First-principles data

* Ti (P63/mmc), Si on Ti's site at the top of the slip by 1/3[-12-10] on (10-10): RPBE on r2SCAN geometries (remark: not checked against measurements) segregation energy at the site closest to the fault plane (negative = bound) 0.488 eV, segregation energy at the lowest-energy site near the fault (negative = bound) -0.154 eV
* SiC (P63mc), interstitial helium at a double Shockley-type stacking fault on (0001), (6,2) in Zhdanov notation,, 4H polytype, Zhdanov numbers counted towards the Si face, charge 0: r2SCAN (VASP) (remark: not checked against measurements; the roomier sites of the hexagonal layers at the fault's edges weren't tried) ΔE_seg, lowest-energy site close to the fault middle, negative when the guest binds 0.569 eV